Simulation summary

According to HSE12s, the (101) face of Zn$_{5}$Ag$_{4}$Pd (P4/mmm) (film thickness 9.1 Å) has a work function of 3.97 eV. According to DFT (r2SCAN), Si$_{6}$Ge$_{5}$S (Pm) (pair in the middle configuration) has a shortest distance between the two S atoms of 3.909 Å.